DFT results

Q: What does HSE06 (relaxed in HSE06) give for F_i in a-In-Zn-O (In:Zn = 1:2) (at a site where it rests at charge -1 as a fluoride ion, with F bonded to Zn at 1.98 Å, Zn at 2.10 Å, Zn at 2.24 Å, Fermi level at the conduction band minimum, against ½F2) (remark: a learned potential made the glass; not checked against measurements; one site in one model; includes a lasting rearrangement of the glass)?
A: The ΔE_f (charge -1) is -2.55 eV.

Task: estimate the HISS result for an H2O impurity (one molecule, intact or as two OH) in amorphous 1:4:1 In-Ga-Zn oxide (at a site beside a void where it rests at charge 0 as a whole molecule, with O bonded to In at 2.31 Å, Fermi level at the conduction band minimum, against water vapour) (remark: a learned potential made the glass; not checked against measurements, and a related check on crystals missed; without dispersion; one site in one model).
Answer: ΔE_f (charge 0) -0.05 eV